First-principles data

Within PBEsol ΔSCF on r2SCAN+rVV10 geometries, a C atom (in C6H14N; bonded to H, N and 2 C; one of 2 alike) of the adsorbed product of the step SiH3(NiPr2) → SiH3* + NiPr2* on pristine aluminum (111) substrate (coverage 0.91 per nm²) (remark: its lab check passed, but had no case like this; the product may have lower forms) is found to have a core-level C 1s binding energy (from the Fermi level, calibrated to one measured line) of 285.58 eV.

Within PBEsol on rescaled r2SCAN geometries, N trapped at a vacancy of Ru in RuO2 in P42/mnm (N next to 1 O, one O atom moved from its own site to a site of Ru) (remark: not checked against measurements; run without spin, though r2SCAN would give the crystal moments) is found to have a binding energy of interstitial N to the vacancy (positive if they attract, without zero-point energy) of 2.72 eV and a binding energy of interstitial N to the vacancy (positive if they attract, with zero-point energy from r2SCAN) of 2.69 eV.

Within r2SCAN-D4//ωB97X-D3(BJ), the protonolysis reaction BBr3(g) + CH3CH2OH(g) → BBr2OCH2CH3(g) + HBr(g) is found to have a reaction enthalpy at 298 K of -81.3 kJ/mol.

Within DFT-r2SCAN, the Mg-N pair (Mg on Mo's site and interstitial N) in Mo in Im-3m (108-site supercell) (remark: not checked against measurements; the interaction reaches far, so further shells and periodic images may matter; only an order of magnitude, with no vibrational entropy) is found to have a log10 of the equilibrium pairing constant (the pairs' concentration over the product of the lone atoms', all per host atom, in dilute solution at 100 °C) of 10.0 and a log10 of the equilibrium pairing constant (the pairs' concentration over the product of the lone atoms', all per host atom, in dilute solution at 400 °C) of 5.7.

Within rev-vdW-DF2, Ru(C2H5)Cl(CO)3 adsorbed on the Al/Ru termination of RuAl(110) (remark: a ligand is bound by another atom than usual) is found to have a net Bader charge on the adsorbate of -2.37 e, a work function change on adsorption (one adsorbate per 1.77 nm²) of 0.19 eV and a highest harmonic wavenumber of the adsorbate of 3035 cm-1.

W substituting for Co at the Σ5 (310)[001] symmetric tilt grain boundary in fluorite CoSi2 (1.12 solute atoms per nm²) was studied in r2SCAN + Landauer transport (remark: this method missed its lab check on pure metals' clean boundaries; a lower structure may exist; a lower, rearranged form isn't counted; may not be converged), where its specific resistance added to the clean boundary's equals 0.35 fΩ m², its specific resistance equals 2.71 fΩ m², its mean electron reflection probability equals 68.3 % and its Landauer conductance per area equals 0.2523 ×10¹⁵ S/m².

Within ωB97M-V/SMD//B3LYP-D4 with no outer waters and a literature proton hydration energy, the aqueous reduction [Cu(C8H4O4)(H2O)5] + e⁻ → [Cu(C8H4O4)(H2O)2]⁻ + 3 H2O (ligand, in any protonation state: phthalate) (remark: this method missed its lab check; the method's mean absolute error on like measurements is 0.49 V) is found to have a standard reduction potential vs SHE of 0.37 V.

Within TASK on r2SCAN geometries, Ge-doped AlP (F-43m, 3.8×10²⁰ cm⁻³, 1.56% of P sites substituted) (periodic array of neutral dopants, at the undoped r2SCAN lattice, site symmetry 3m, no spin-orbit coupling) (remark: not checked against measurements; another form is close in energy, and other methods may prefer it; the valence band edge is ill-defined) is found to have a calculated mean energy of the lowest minority-spin Ge p level in the gap (above the valence band edge) of 0.17 eV, a calculated bottom of the lowest minority-spin Ge p level in the gap (above the valence band edge) of 0.07 eV, a calculated top of the lowest minority-spin Ge p level in the gap (above the valence band edge) of 0.33 eV, a filling of the lowest minority-spin Ge p level in the gap of 100 % and a share on Ge of the lowest minority-spin Ge p level in the gap of 31 %.